Simulation summary

Calculations on the reaction Ru(acac)2(CO)2 → Ru(acac)2(CO)* + CO (Ru(acac)2(CO)2 = bis(acetylacetonato)dicarbonylruthenium) on methyl-terminated amorphous SiO2 with residual OH (2.8 Si-CH3 and 1.4 OH per nm²), a model of SiOCH (simulation cell cross-section 1.45 nm²) with HSE06-D3(BJ)//r²SCAN+rVV10 (remark: r2SCAN+rVV10 missed its lab check on barriers; one patch of a glass that a learned potential made; the slab may have a lower form) yield an activation barrier from the adsorbed state of 1.69 eV and an ETS − E(separated reactants) of 0.51 eV.
Calculations on the gas-phase reaction [La(NEt2)3]2 → 2 La(NEt2)3 with ωB97M(2)//PBE0-D3(BJ) (remark: not checked against measurements) yield an enthalpy change of dissociation at 298 K of 213.3 kJ/mol.
Calculations on O-site N in monoclinic hafnium oxide (O site, CN = 3 (Hf), d_avg = 2.08 Å, M = 1 μB (q = +4), 0 μB (q = +3), metastable at q = +3) with DD-r²SCAN (remark: it has rearranged away from the named sites; one charge is never the lowest (negative U); other motions may carry the capture; such barriers missed their lab check, and real ones can be far lower) yield a Marcus barrier height for electron trapping at the defect with charge +4 of 0.92 eV.
Calculations on tetragonal (P42/nmc) ZrO2 with Lu on 12.5% of the cation sites and Nb on 12.5% of the cation sites (stress-free, one quasi-random Zr24Lu4Nb4O64 cell) with r²SCAN+rVV10 yield an O effective coordination number of 3.1 and a mean bond length at O sites of 2.130 angstrom.
Calculations on the reaction Mg(CO)* + 2 Cl* → Mg vacancy + MgCl2(CO)(g) at a top Mg atom (originally bonded to 5 Cl) on MgCl2(10-14) facet (1.56 nm^2 surface supercell) with ωB97M-V//r²SCAN+rVV10 (remark: not checked against measurements) yield an energy required for desorption of the etch product of 3.39 eV.
Calculations on an adlayer of dmap on Ni(111) (0.85 nm² cell, dmap: 1-dimethylamino-2-propoxide) with r²SCAN+rVV10//rev-vdW-DF2 (remark: not checked against measurements) yield a ΔEf per adsorbate at θ = 1.2 nm⁻² (ref. CH4(g), H2O(g), NH3(g), H2(g)) of 3.11 eV and a ΔEf per adsorbate at θ = 2.4 nm⁻² (ref. CH4(g), H2O(g), NH3(g), H2(g)) of 3.58 eV.
With r²SCAN + Boltzmann transport with a constant mean free path, we obtain for tetragonal KCu4Se3 (#123) (crystal structure from r2SCAN) (remark: not checked against measurements) a transverse ordinary magnetoresistance Δρ/ρ0 (three-axis mean, B × mean free path = 100 T·nm) of 0.97 %, a transverse ordinary magnetoresistance Δρ/ρ0 (three-axis mean, B × mean free path = 1000 T·nm) of 42 %, an ordinary (orbital) longitudinal magnetoresistance averaged over three axes at a field–mean-free-path product of 100 T nm of 0.33 % and an ordinary (orbital) longitudinal magnetoresistance averaged over three axes at a field–mean-free-path product of 1000 T nm of 5.1 %.
With transition-state theory on r²SCAN+rVV10, we obtain for the reaction SiCl4 → SiCl3* + Cl* on clean Ge(100)-p(2×2) with buckled dimers (A = 1.28 nm², P = 10 Pa) (remark: this method missed its lab check on sticking probabilities; a lower path may exist; with estimated vibrations) an Arrhenius activation energy of the reaction from the adsorbed state at 250 °C of 0.48 eV, a log₁₀ of the Arrhenius prefactor for the surface reaction starting from the adsorbed state, in s⁻¹, at 250 °C of 13.0, a lg(k/s⁻¹) for the reaction starting from the adsorbed state, 250 °C of 8.4, a log10 of the backward rate constant (s⁻¹) at 250 °C of -3.7 and a log10 of the one-way (forward) rate per site in s⁻¹ at 250 °C, with no reverse reaction of 0.2.
Calculations on anatase TiO2 with 2 Al for Ti and 1 O vacancy in 12 formula units (one quasi-random cell, stress-free) with r²SCAN+rVV10 (remark: this method missed its lab check; these methods wrongly put other TiO2 phases below rutile) yield an energy relative to rutile of -14.4 meV per formula unit.
With LDA, we obtain for P42/nmc tetragonal Hf0.5Zr0.5O2, Ga on 12.5% of cation sites, compensating O vacancies on 3.12% of O sites (fully relaxed, single Hf14Zr14Ga4O62 SQS) (remark: not checked against measurements; the tetragonal cell is distorted, and is tetragonal only on average) an average high-frequency dielectric constant ε∞ of 5.21.
Calculations on Al-site Zn in B2 nickel monoaluminide (#221) with RPBE (remark: not checked against measurements) yield a relaxation volume of 0.2 Å3, a biaxial strain coefficient of the formation energy, (001) plane, tensile strain positive of -1 meV/% and a ∂E_form/∂ε for [100] uniaxial loading with free lateral relaxation, tensile strain positive of 0 meV/%.
Calculations on Ge-doped Pd(111) (one substitutional Ge in the topmost layer) with BEEF-vdW on rescaled rev-vdW-DF2 geometries (remark: the same calculation in rev-vdW-DF2 missed its lab check on pure metals) yield a substitutional energy of Ge at the Pd site (μ_Ge and μ_Pd from the pure solids) of -1.95 eV and a segregation energy relative to the equivalent site 4.5 Å below the surface (negative if this site is favored) of -0.31 eV.
Calculations on P-site S in zinc-blende aluminum phosphide (charge state +1) with HSE06 yield a S-Al bond length (4 nearest Al atoms) of 2.43 angstrom and a S–Al stretching force constant for the 4 nearest Al neighbors of 2.7 eV/Å².
Calculations on P42/nmc tetragonal Hf0.5Zr0.5O2, Gd on 12.5% of cation sites, compensating O vacancies on 3.12% of O sites (in-plane lattice fixed to the polar phase's (111) plane at +2% biaxial strain, most stable orientation of this phase, one Hf14Zr14Gd4O62 special quasirandom structure) with r²SCAN+rVV10 (remark: not checked against measurements; the tetragonal cell is distorted, and is tetragonal only on average) yield a short lattice constant of the pseudocubic cell of 5.155 angstrom, an intermediate pseudocubic lattice parameter of 5.171 angstrom and a long-axis lattice parameter of the pseudocubic cell of 5.210 angstrom.
Calculations on the reaction star-C4* → CCC* + C* on Al-terminated θ-CuAl2(001) (star-C4: three bare carbon atoms around a fourth) with rev-vdW-DF2 (remark: the surface itself rearranges) yield a transition-state C–C bond length for the bond being broken of 2.06 angstrom, a transition-state imaginary-mode wavenumber with immobile slab atoms, sign dropped of 339 cm-1, a net Bader charge on the adsorbate in the activated complex of -5.42 e and a zero-point energy correction to the forward activation energy of -0.05 eV.
Calculations on a Ga atom (neighbours O at 1.82, 1.84 and 1.86 Å; nearest metal Zn at 3.13 Å; 1.84 Å from the defect) with the most spin in its sphere at an O vacancy (charge +1; the missing O was bonded to 1 Ga and 2 Zn; nearest metals Ga at 1.8 Å, Zn at 2.0 Å, Zn at 2.2 Å, Zn at 3.0 Å and Ga at 3.6 Å) in amorphous InGaZnO4 of low density (5.24 g/cm³) with r²SCAN (remark: not checked against measurements; a learned potential made the glass; this method's Ga and In couplings were 30 to 70% too small in two measured radicals; the isotropic part lacks core polarization; this form is never the stable one in HSE06) yield a ⁶⁹Ga isotropic HFC constant of 1346 MHz, a ⁶⁹Ga hyperfine tensor eigenvalue closest to zero of 1289 MHz, a principal ⁶⁹Ga hyperfine coupling constant of intermediate magnitude of 1292 MHz and a ⁶⁹Ga hyperfine principal value (largest in magnitude) of 1457 MHz.
With PBEsol, we obtain for P occupying Al sites at the coincidence-lattice interface of RuAl(110) against Si-terminated SiC(111) of the 3C polytype (interfacial solute density of one atom per 1.64 nm², 13:20 surface cells in coincidence at 16.1°, SiC side strained by 0.8% and -1.3%) (remark: not checked against measurements; an idealized interface, with no sites tried inside the SiC) an energy of the solute at its most stable segregation site minus that on a substitutional site in bulk RuAl of -0.46 eV.
Calculations on Al-site As in alpha-alumina (#167) (charge -3, spin 1/2, about C1 symmetry, nucleus: Al with 6 O at 1.85 to 2.02 Å, 2.67 Å from the atom with the most spin) with r²SCAN on HSE06 geometries (remark: this charge is never the stable one; the sign means little, as η is near 1) yield a quadrupole coupling constant CQ(²⁷Al) of 3.44 MHz.
With LC-ωPBE-D3(BJ)/SMD//B3LYP-D4, we obtain for Si–O bond scission in aqueous SiF3-OSi(OH)3, a molecular model of SiO2, by H2O with the aid of NH3 (with 3 extra explicit water molecules and 1 M etchant, via an associative route) (remark: this method missed its lab check; the change with temperature is unreliable) a log10 of the per-bond transition state theory rate in s⁻¹ at 80 °C in 1 M etchant of 3.7.
Calculations on vacancies created by randomly removing Ru atoms in cubic ruthenium monosilicide (RuSi) (#221) (concentration 12% on the ruthenium sublattice, 6.1 per 100 sites overall) with PBEsol yield a minimum interatomic distance r_min for Ru-Ru pairs of 2.81 angstrom, a shortest Ru–Si distance of 2.39 angstrom and a minimum interatomic distance r_min for Si-Si pairs of 2.43 angstrom.
Calculations on Ru on Ba's site in tetragonal BaTiO3 (P4mm) with G0W0@r²SCAN + r²SCAN relaxation energies (remark: the perfect host is probably unstable at 0 K; less sure for a partly filled d or f shell; the host's gap is unsure; not converged with the cell's size; not checked against measurements) yield a (1+/0) defect level above the top of the valence band of 2.25 eV.
Calculations on tetrakis(dimethylamido)molybdenum adsorbed on bare Pt(111) slab (simulation cell cross-section 1.07 nm²) with r²SCAN+rVV10 (remark: its electronic state is in doubt) yield a molecular adsorption energy (negative if bound) of -4.33 eV.
Calculations on substitutional C at the O site in an amorphous Al2O3 stack between Mo(110) electrodes with 6.2 extra O/nm² (distance to the outermost electrode plane 8.9 Å, interface 1, in am-Al2O3, coordination 3 Al, sheet density 8.9×10¹³ cm⁻²) with r²SCAN (remark: one site in one model; a lone defect's would differ; not checked against measurements) yield an E^f(EF = EF,electrode) with atomic chemical potentials μ from graphite and molecular O2 of 7.98 eV.
Calculations on the reaction BBB* → B2* + B* on Si-terminated TaSi2(10-12) with harmonic transition-state theory on rev-vdW-DF2 (remark: this method missed its lab check on barriers; the saddle has no imaginary mode on a rigid slab) yield a log10(k_rev/s⁻¹) at 300 °C, per site at unit coverages of 9.0.